We ran r2SCAN on HSE06 geometries on a defect pair of a hafnium-for-aluminum substitution and a hafnium-for-aluminum substitution in aluminum nitride AlN (charge -1, spin 1/2, about Cs symmetry, nucleus: Al with 4 N at 1.85 to 1.91 Å, 3.34 Å from the atom with the most spin, mean of 2 alike) (remark: the isotropic part lacks core polarization) and found that its isotropic ²⁷Al HFCC is 5.09 MHz and its b(²⁷Al) = (A$_∥$ − A$_{iso}$)/2 is 0.32 MHz.